With r2SCAN+rVV10, we obtain for BiGaBa$_2$P (#11) a V$_{zz}$ at the Ga nucleus of -8.63 ×10²¹ V/m², an electric field gradient asymmetry η at the gallium nucleus of 0.15, a magnitude of C$_Q$(Ga) of 35.7 MHz, a position of the highest-frequency peak in the gallium NQR spectrum of 17.9 MHz, a V$_{zz}$ at the Bi nucleus of 46.9 ×10²¹ V/m² and an electric field gradient asymmetry η at the bismuth nucleus of 0.99.
With DFT (r2SCAN), we obtain for PtRh$_4$Ca$_2$Sb$_3$ (#115) a (ρλ)_max (worst transport axis) of 27.6 ×10⁻¹⁶ Ω m².